{"formula": "CuMnCr4Se8", "sg": "F-43m", "xc": "r²SCAN", "1D u_rms(Cu) at 0 K [Å]": 0.049, "1D u_rms(Mn) at 0 K [Å]": 0.046, "1D u_rms(Cr) at 0 K [Å]": 0.043, "1D u_rms(Se) at 0 K [Å]": 0.041}
{"formula": "monoclinic Mg2ZrO4", "sg": "C2/m", "xc": "r²SCAN", "wavenumber ν̃ of the most intense IR line [cm-1]": 332, "infrared intensity IIR of the strongest IR-active phonon [km/mol]": 1352, "IR intensity summed over all modes [km/mol]": 5820, "max. polar LO freq. [cm-1]": 750}
{"formula": "MgScInS4", "sg": "Imma", "xc": "HSE06", "high-frequency dielectric constant ε∞": 5.80, "refractive index (RI)": 2.41, "optical birefringence": 0.036, "reflectance in the transparent region below the gap": 0.171, "αe [Å³ per formula unit]": 22.5}
{"formula": "monoclinic K(HF)(H2PO4)", "sg": "P21/c", "xc": "r²SCAN", "mean vibrational wavenumber of the K sublattice [cm-1]": 115, "mean vibrational wavenumber of the H sublattice [cm-1]": 1541, "mean vibrational wavenumber of the P sublattice [cm-1]": 627, "mean vibrational wavenumber of the O sublattice [cm-1]": 496, "mean vibrational wavenumber of the F sublattice [cm-1]": 225}